Computed values

compound; symmetry; method; remark; energy relative to the I-42m order [meV/atom]
Hg2 Mg1 Se4 Zn1; #39; r²SCAN; doubtful: it includes the strain energy of another functional's geometry; 1.288